crystal	symmetry	system	functional	result
monoclinic Ba₈FRh₂	C2/m	-	r2SCAN+rVV10	modulus of rigidity 5.0 GPa; Young's modulus 12.8 GPa; lateral contraction ratio ν 0.28; crystal density 4.44 g/cm³; modulus of hydrostatic compression 9.7 GPa; universal elastic anisotropy (AU) 2.6
Fe4Ni7Cu	P-1	-	r²SCAN	Vzz(Cu) 0.97 ×10²¹ V/m²; copper electric field gradient (EFG) asymmetry parameter 0.88; magnitude of the Cu quadrupole coupling constant 5.15 MHz; highest ν_NQR(Cu) 2.89 MHz
cubic Pt₃V	Pm-3m	-	r²SCAN	d ln M/d ln V 1.05; modulus of hydrostatic compression 249 GPa
monoclinic FeNi₆Pd₂	C2/m	-	r²SCAN	distance between nearest nickel atoms 2.43 Å; minimum Fe–Pd interatomic distance 2.54 Å
tetragonal FeNiZn	I4mm	-	r²SCAN	d ln M/d ln V 0.76; modulus of hydrostatic compression 155 GPa
orthorhombic La₂O₇Ti₂	Cmc2₁	-	r²SCAN	energy separation between the two highest valence bands 0.00 eV
rhombohedral Ca₂LiNpO₆	R3	-	r2SCAN shifted to the HSE06 gap	energy at which direct absorption first reaches 1 per micrometre 3.19 eV; calculated absorption onset energy minus bandgap 0.06 eV; energy at which direct absorption first reaches 10 per micrometre 4.29 eV; direct optical absorption coefficient α at λ = 589 nm 0.00 per μm; theoretical maximum power conversion efficiency of a 0.5 μm thick solar cell from direct absorption 1.9 %
monoclinic As₄Ni₂Sr₃	C2/m	-	r²SCAN	reflectivity for light of wavelength 450 nm 40 %; reflectivity for light of wavelength 550 nm 44 %; reflectivity for light of wavelength 633 nm 46 %; reflectivity for light of wavelength 650 nm 46 %
monoclinic Br₅SnY	P2₁/m	119Sn Mössbauer parameters	r2SCAN+rVV10	δ(Sn) relative to CaSnO₃ or SnO₂ 4.16 mm/s; Mössbauer quadrupole splitting of tin 0.26 mm/s; Vzz(Sn) -2.89 ×10²¹ V/m²; tin electric field gradient (EFG) asymmetry parameter 0.67
tetragonal FePt₆Y	P4/mmm	-	r²SCAN	average volume per atom 16 Å³ per atom
monoclinic Pt₄Rh₃Ru	C2/m	-	r²SCAN	single-crystal elastic constant C46 -25.3 GPa
CsCaMnCl5	C2/c	-	r2SCAN+U+rVV10	electron occupation of the 5p subshell per cesium atom 6.0; mean energy of the filled cesium 5p states measured from the valence band edge -6.12 eV; electron occupation of the 3d subshell per manganese atom 5.2; mean energy of the filled manganese 3d states measured from the valence band edge -2.35 eV; electron occupation of the 3p subshell per chlorine atom 5.7; mean energy of the filled chlorine 3p states measured from the valence band edge -1.59 eV
monoclinic AlV₂W₃	C2/m	-	r²SCAN	interband contribution to ε2 at 3 eV 23; interband contribution to ε2 at 5 eV 14
rhombohedral C₂EuMnO₆	R-3	-	r2SCAN+U	effective mass of conduction electrons within the a–b plane 1.4 mₑ; effective mass of electrons along the crystallographic c axis 2.5 mₑ
CaNiSnO(PO4)2	Pnma	-	r2SCAN+U	electron occupation of the 3p subshell per phosphorus atom 1.0; mean energy of the filled phosphorus 3p states measured from the valence band edge -5.85 eV; electron occupation of the 2p subshell per oxygen atom 5.1; mean energy of the filled oxygen 2p states measured from the valence band edge -3.48 eV
trigonal S₂Se₄V₂W	P3m1	-	r2SCAN+rVV10	electron effective mass for density of states calculations 4.6 mₑ; Nc at room temperature 2.5e+20 cm⁻³; splitting between the lowest CB and the next like-spin CB 0.51 eV; opposite-spin CB edge relative to the overall CB minimum 0.01 eV; hole effective mass 1.4 mₑ; hole DOS effective mass 0.95 mₑ